Calculated properties

We ran PET-OMAD-S (machine-learned potential) on MgYPdAu (F-43m) and found that its incompressibility is 92 GPa.

When Nb5Pb (Cmmm) is calculated with DFT (r2SCAN), the volume is 18.9 Å3/atom.

We ran DFT (r2SCAN) on ZrRuPdSi2 (I-4m2) and found that its formation enthalpy is -0.81 eV per atom.

When Ag2TeI4 (I4/m) (biaxially strained by -0.8% in the (100) plane) is calculated with r²SCAN+D3(BJ)-ATM, the calculated bandgap is 1.70 eV.